Calculated properties

α-cristobalite SiO$_{2}$(101) slab bearing 4.9 single silanols (≡Si-OH) per square nanometer of surface, band of the Si-O stretch of O bonded to Hf and Si (mixed with the Hf-O stretch of O bonded to Hf and Si; one mode per cell) at the reacting site before the step O-HfCl3* + N2H4 → O-HfCl2(NHNH2)* + HCl (earlier: HfCl4 binds at O-H and loses Cl as HCl), 1.6 nm² cell | DFT (PBEsol) (remark: not checked against measurements) | surface-normal component of the infrared intensity per cell: 340 km/mol
a single Ti adatom at an A step (with a square microfacet) of Ru(0001) | r²SCAN+rVV10 (remark: this method missed its lab check on barriers; the slab's magnetism may be an artefact) | terrace hopping barrier, upper terrace: 0.348 eV | activation energy for adatom hopping along the foot of the step: 0.647 eV | step-descent barrier by hopping, from the upper step edge: 0.633 eV | Schwoebel barrier for hopping over the step edge (descent saddle less terrace saddle): 0.728 eV | activation energy for step descent via the exchange mechanism, starting at the upper edge: 0.333 eV | Ehrlich–Schwoebel barrier for exchange (step-descent saddle energy minus terrace saddle energy): 0.428 eV
the gas-phase reaction Ir(iPr-amd)3 + H2O → Ir(OH)(iPr-amd)2 + HiPr-amd, iPr-amd: N,N'-diisopropylacetamidinato | transition-state theory on PBE0-D3(BJ) (remark: not checked against measurements; the saddle lies below the separated products; the barrier from the reactants' complex may be much higher) | log10 of the rate per molecule in s⁻¹ at a co-reactant partial pressure of 100 Pa and 200 °C: -7.8 | log10 of the rate per molecule in s⁻¹ at a co-reactant partial pressure of 100 Pa and 300 °C: -6.0 | log10 of the rate per molecule in s⁻¹ at a co-reactant partial pressure of 100 Pa and 400 °C: -4.8
Hf$_{0.5}$Zr$_{0.5}$O$_{2}$ with the monoclinic P21/c structure, Ca acceptors on 3.12% of the cation sublattice, O-site vacancies (1.56%) providing charge compensation, clamped to the polar phase's (111) plane at +1% biaxial strain, in its own lowest orientation, one quasi-random Zr16Hf15CaO63 cell | r²SCAN+rVV10 | average Bader charge per Ca atom: 1.57 e | average Bader charge per Hf atom: 2.71 e | average Bader charge per Zr atom: 2.67 e | average Bader charge per O atom: -1.35 e